δ-Ni₂Si(100) slab in which one Si atom 3.1 Å below the Ni-terminated surface is replaced by P, indexed with b < a < c
functional: RPBE on rescaled rev-vdW-DF2 geometries
remark: the same calculation in rev-vdW-DF2 missed its lab check on pure metals
solute segregation energy (zero at the corresponding site 3.5 Å deep, negative where this site is more stable): -0.06 eV

Mo-doped t-HfO₂ (P42/nmc) with 12.5% of cation sites substituted and 6.25% of cation sites vacant for charge compensation, zero external stress, random alloy modelled by one Hf₂₆Mo₄O₆₄ SQS
functional: HSE06 on r²SCAN+rVV10 geometries
remark: the same calculation in r2SCAN+rVV10 missed its lab check; the tetragonal cell is distorted, and is tetragonal only on average
energy difference from the polar Pca2_1 phase, E − E(Pca2_1): -7.3 meV per formula unit

cubic Cu (#225), substitutional-interstitial Ru-N pair (Ru on the Cu site), supercell of 108 sites, pair distance 4.08 Å, 1 shared host neighbour, N with 6 neighbouring Cu
functional: DFT (r2SCAN)
change in relaxation volume upon pair formation: 0.0 Å^3
max. displacement of a matrix atom: 0.16 Å
Bader charge on Ru: -0.26 e
shortest Ru-Cu interatomic distance: 2.51 Å
displacement of Ru from the ideal lattice site: 0.05 Å
Bader charge on N: -1.20 e

wurtzite ZnO with Y on 8.33% of the cation sites and compensating vacancies on 4.17% of the cation sites, stress-free, one quasi-random Zn42Y4O48 cell, single domain
functional: DFT (r2SCAN)
remark: not checked against measurements
elastic tensor component C11: 165 GPa
elastic tensor component C12: 101 GPa
elastic tensor component C13: 93 GPa
elastic tensor component C33: 185 GPa
elastic tensor component C44: 35 GPa

hydrogen-passivated Si(100)-2×1 surface with a single H on every dimer atom, O atom (in C2H4O2; bonded to C, and to Si of the surface) of reacted acetic acid (inserted into a surface Si-Si bond), at a coverage of 0.85/nm²
functional: PBEsol ΔSCF on r²SCAN+rVV10 geometries
remark: other products may be lower
O 1s binding energy (referenced to the vacuum level of the adsorbate-free surface, calibrated to one measured line): 536.48 eV

MeNH2 adsorbed on α-quartz SiO2(0001) with 9.7 geminal silanols per nm², coverage 0.70 per nm², intact
functional: RPA@PBEsol//r²SCAN+rVV10
remark: the same calculation in CCSD(T)-corrected RPA+rSE missed its lab check
binding energy to the surface (negative if bound): -0.53 eV

amorphous Ga-Zn oxide (Ga:Zn = 5:1), Zn atom (neighbours O at 1.96, 1.96, 2.00 and 2.12 Å; H at 1.93 Å; nearest metal Ga at 2.83 Å; 1.93 Å from the defect) at interstitial H (charge 0; as H on metal; nearest metals Zn at 1.9 Å, Ga at 2.2 Å, Ga at 2.8 Å, Ga at 2.9 Å and Ga at 3.0 Å)
functional: LAK on r²SCAN geometries
remark: a learned potential made the glass; this form is never the stable one in HSE06
site-projected s spin magnetisation (PAW sphere): -0.009 electrons
atomic p spin population (PAW sphere): -0.004 electrons
d component of the site-projected spin magnetisation (PAW sphere): 0.038 electrons

amorphous phase of InGaZnO₄ (270 K/ps quench), Zn atom (bonded to 4 O; 3.11 Å from the defect) at interstitial H (charge -1; as H on metal; nearest metals Ga at 1.6 Å, Zn at 3.0 Å, In at 3.0 Å, Zn at 3.1 Å and Ga at 3.2 Å)
functional: HSE06 on r²SCAN geometries
remark: such values missed their lab check; a learned potential made the glass; usually not the lowest form at this charge; includes a lasting rearrangement of the glass
⁶⁷Zn quadrupolar coupling constant C_Q: 33.4 MHz